Computed values

We ran MS2 on ScAl2In3N6 in P31m and found that its average electron effective mass is 0.18 mₑ.
When Co8 V1 in I4/mmm is calculated with MEAM (force field), the lowest zone-center optical phonon frequency (negative if imaginary) is 138.9 cm⁻¹.
When a (100) film of KNa2VO4 (about 14 Å thick (on the ordered crystal's own axes), with S for the outermost O) is calculated with vdW-DF3-opt2, the valence band maximum below the vacuum level is 6.51 eV.
We ran rVV10 on Y substituting for Ta (site 2 of 2) in 4Hb-TaSe2 in P63/mmc (1 in 12) and found that its density of states N(E) averaged over approximately EF ± 0.4 eV is 0.557 states/eV per atom.
When Ac2 Br1 Cl1 O2 in P4mm is calculated with r2SCAN, the static dielectric constant κ is 13.3.
We ran r2SCAN on a La1 Pd1 Sn2(100) slab in Cmcm (slab thickness = 11.2 Å) and found that its mean nearest-neighbour (NN) spacing is 2.803 Å, its geometric slab thickness excluding atomic radii is 9.573 Å and its min. internuclear distance is 2.580 Å.
We ran LDA on a germanium-on-aluminum substitution (GeAl) (next to 2 Al) in Al3 Cu1 Y3 in P-1 (sublattice concentration 1/12) (remark: doubtful: it includes the strain energy of another functional's geometry) and found that its energy of substitution is -1.49 eV.
We ran WC on O8 V1 W3 in Immm (remark: doubtful: it includes the strain energy of another functional's geometry) and found that its ΔE_mix vs. P42/mnm VO2 and P42/mnm WO2 is -21.72 meV/atom.
When a neutral zinc vacancy defect (VZn) (site 2 of 3) in Cd1 Mg1 O5 Zn3 in Cm (30-atom host supercell, chemical potentials taken from the elemental phases) is calculated with AM05 (remark: doubtful: it includes the strain energy of another functional's geometry), the E_f is 6.06 eV.
We ran LDA on a neutral Ni vacancy in ScNi4Zn in F-43m (24-atom cell, from the pure elements) (remark: doubtful: it includes the strain energy of another functional's geometry) and found that its E_f is 2.15 eV.
When Cd1 Sn1 Te4 Zn2 in C2/m is calculated with PBEsol, the heat of formation is -0.23 eV/atom.
When a neutral titanium vacancy defect (VTi) in C4 Nb4 Ti1 in I4/m (36-atom host supercell, chemical potentials taken from the elemental phases) is calculated with PET-OMat-S (machine-learned potential), the E_f is 3.73 eV.
We ran optB86b-vdW on L12 TaIr3 in Pm-3m and found that its density of states N(E) averaged over approximately EF ± 0.4 eV is 0.414 states/eV per atom.
We ran PBEsol on an As1 Co2 P1 Sr1(100) slab in I4mm (slab thickness = 7.6 Å) and found that its net magnetization is 0.00 μB/atom.
When a neutral iodine vacancy defect (VI) (next to 1 In and 5 Tl) in I5 In2 Tl3 in C2/m (30-atom supercell) is calculated with HSE06, the calculated max. energy gap near EF is 2.066 eV and the calculated E_gap (HOMO-LUMO) is 0.000 eV.
When the (100) surface of W5Mo7 in C2/m (20.0 Å film) is calculated with HSE06, the density of states N(E) averaged over approximately EF ± 0.2 eV is 0.456 states/eV per atom.